Simulation summary

Q: What does HSE06 hybrid DFT give for a single Ge vacancy in the near-interface region of GeO2 on (001)-oriented Ge (mixed Ge/O coordination (1 Ge, 3 O), 0.1 Å inside a-GeO2 from interface 2) (remark: one site in one model; includes a wider rearrangement of the stack; the carrier is trapped on other atoms nearby; not converged with the cell's size; this method missed its lab check)?
A: The disproportionation energy U_eff for 2 D^q → D^(q+1) + D^(q−1), q = +1 is -0.64 eV.

Task: estimate the HSE06 hybrid DFT result for V_N near the Si3N4/Si(111) interface (interface 1, depth 1.2 Å into a-Si3N4, 3 silicon neighbors) (remark: one site in one model; the defect moves or rebonds away from this site; this method missed its lab check).
Answer: disproportionation energy U_eff for 2 D^q → D^(q+1) + D^(q−1), q = 0 -1.68 eV

Q: What does HSE06 hybrid DFT give for Ga-vacancy defect near the interface of a pseudomorphically strained Al0.25Ga0.75N epilayer on GaN(0001) (d = 6.2 Å from interface 1 into GaN, (0001) Ga-face of GaN abutting Al0.25Ga0.75N, NN: 4 N) (remark: one site in one model; the defect moves or rebonds away from this site; a broken-symmetry spin state; this method missed its lab check)?
A: The disproportionation energy U_eff for 2 D^q → D^(q+1) + D^(q−1), q = +2 is 0.08 eV and the disproportionation energy U_eff for 2 D^q → D^(q+1) + D^(q−1), q = +1 is -0.25 eV.

Task: estimate the HISS result for V_O near an interface of Al2O3/SiO2/Si(001) (interface no. 4, lower (001) face of Si/amorphous SiO2, 1.4 Å from the interface into the SiO2, site coordinated by 2 Si) (remark: one site in one model; the same calculation in HSE06 missed its lab check).
Answer: disproportionation energy U_eff for 2 D^q → D^(q+1) + D^(q−1), q = 0 1.94 eV

Task: estimate the HSE06+D3(BJ) result for a W vacancy near the interface of amorphous Al2O3 on monolayer WSe2 (3.2 Å into the monolayer WSe2 from interface 2, at a site bonded to 6 Se) (remark: one site in one model; includes a wider rearrangement of the stack; the carrier is trapped on other atoms nearby; not converged with the cell's size; a broken-symmetry spin state; this method missed its lab check).
Answer: disproportionation energy U_eff for 2 D^q → D^(q+1) + D^(q−1), q = -2 -0.05 eV and disproportionation energy U_eff for 2 D^q → D^(q+1) + D^(q−1), q = -3 0.96 eV

Task: estimate the r2SCAN meta-GGA result for near-interfacial In_i defect in an a-Al2O3/a-InGa3Zn2O8 stack (1.7 Å past interface 1 into the amorphous InGa3Zn2O8, for q = +3 bound to 5 O, for q = +1 bound to 3 O + 1 Zn) (remark: one site in one model; includes a wider rearrangement of the stack; not converged with the cell's size; the same calculation in HSE06 missed its lab check).
Answer: disproportionation energy U_eff for 2 D^q → D^(q+1) + D^(q−1), q = +2 -1.26 eV

Q: What does r2SCAN meta-GGA give for near-interfacial C_i defect in an a-Al2O3/a-InGaZn4O7 stack (1.8 Å past interface 1 into the amorphous InGaZn4O7, for q = +4 bound to 3 O, for q = 0 bound to 1 O + 2 Zn) (remark: one site in one model; not converged with the cell's size; its depth differs with its charge; the same calculation in HSE06 missed its lab check)?
A: The disproportionation energy U_eff for 2 D^q → D^(q+1) + D^(q−1), q = +3 is -1.57 eV and the disproportionation energy U_eff for 2 D^q → D^(q+1) + D^(q−1), q = +2 is 2.19 eV.

Task: estimate the HISS result for a Ge vacancy near the interface of SiO2 on Si0.75Ge0.25(110) strained to Si (6.5 Å into the Si0.75Ge0.25 from interface 2, at a site bonded to 1 Ge + 3 Si) (remark: one site in one model; includes a wider rearrangement of the stack; the same calculation in HSE06 missed its lab check).
Answer: disproportionation energy U_eff for 2 D^q → D^(q+1) + D^(q−1), q = -1 0.42 eV

Q: What does HISS give for near-interfacial O_i defect in an a-HfO2/a-InGaZnO4 stack (interface 1, 0.0 Å deep in a-HfO2, charge +2 bonded to 2 O, charge -2 bonded to 1 Ga + 1 Hf + 1 Zn) (remark: one site in one model; includes a wider rearrangement of the stack; the defect moves or rebonds away from this site; its depth differs with its charge; the same calculation in HSE06 missed its lab check)?
A: The disproportionation energy U_eff for 2 D^q → D^(q+1) + D^(q−1), q = +1 is 0.14 eV.

Task: estimate the TASK result for an O vacancy near the interface of nitrided SiO2 on 4H-SiC(11-20) (interface 1, depth 2.0 Å into a-SiO2, 2 silicon neighbors) (remark: one site in one model; the same calculation in HSE06 missed its lab check).
Answer: disproportionation energy U_eff for 2 D^q → D^(q+1) + D^(q−1), q = +1 -1.25 eV

Task: estimate the TASK result for an N vacancy near the SiO2/GaN interface, polar faces of GaN (interface 2: N-polar GaN(000-1) against SiO2, site 0.7 Å into GaN with 3 Ga and 1 Si neighbours) (remark: one site in one model; the defect moves or rebonds away from this site; includes a wider rearrangement of the stack; the same calculation in HSE06 missed its lab check).
Answer: disproportionation energy U_eff for 2 D^q → D^(q+1) + D^(q−1), q = +2 -2.02 eV

Q: What does HSE06 hybrid DFT give for O interstitial in amorphous In-Ga-Zn-O (In:Ga:Zn = 1:3:2) (at a site where it rests at charge 0 as a peroxide ion, with O bonded to Ga at 1.94 Å, Ga at 2.12 Å, and O bonded to Zn at 2.02 Å, Ga at 2.16 Å, Zn at 2.19 Å) (remark: a learned potential made the glass; not checked against measurements, and a related check on crystals missed; a single hole may be bound too weakly; one site in one model; a lower form of another sort isn't counted)?
A: The effective electron correlation energy (U) is -0.53 eV.